DFT results

Q: What does r2SCAN+U give for MgMn4Si8O22 (space group P-1)?
A: The largest sphere-integrated spin magnetisation is 3.96 μB.

Task: estimate the r2SCAN+rVV10 result for LiO8 (space group P2/m).
Answer: largest sphere-integrated spin magnetisation 0.52 μB